Computed values

[Meep, on r²SCAN] TaNbN2 (P-6m2, #187): wire-grid polarisation extinction ratio for 365 nm light = 44.9 dB, transmittance of the wire-grid polariser at a wavelength of 365 nm = 60 %